Computed values

| Compound | Space group | System | Functional | Result |
|---|---|---|---|---|
| In3Sn | Cmmm | -0.75% biaxial strain in the (010) plane | DFT (PBE) | maximum first-shell bond length around indium 3.580 Å; ε_zz (z normal to the (010) plane) 0.644 % |
| Cs2LiLuCl6 | No. 166 | uniaxial [11-20] strain of +1.2% | CHGNet 0.3.0+D3(BJ) (machine-learned potential) | cell volume per atom 28.4 Å³ per atom |